DFT results

Cs1 Te1 Tl1 (P3m1) by r²SCAN with spin-orbit coupling -> band gap with spin-orbit coupling in r2SCAN 1.46 eV